crystal & system & functional & remark & average length of the stretching bonds [Å] \\
\hline
OH-terminated α-cristobalite SiO$_{2}$(101) with 4.9 single Si-OH groups per nm² & band of the O-H stretch of OH bonded to Si (the lower in wavenumber of 2 such; 2 modes per cell) at the reacting site after the step O-HfCl3* + Me2NNH2 → O-HfCl2(NHNMe2)* + HCl (earlier: HfCl4 binds at O-H and loses Cl as HCl), 1.6 nm² cell & GGA-PBEsol & the product may have lower forms & 0.975 \\